Simulation summary

r2SCAN+rVV10 gives the band of the scissor of BH2 bonded to Ge and Si (one mode per cell) at the reacting site after the step BH3(g) + H* → BH2* + H2(g) (at a surface Ge atom next to Si) on H-covered Si(001)-2×1 (2.4 nm² cell) (remark: not checked against measurements; this method's intensities are noisy on Si and Ge, and weak ones by twofold or more; the product may have lower forms) an IR intensity per cell with the field normal to the surface of 8.8 km/mol.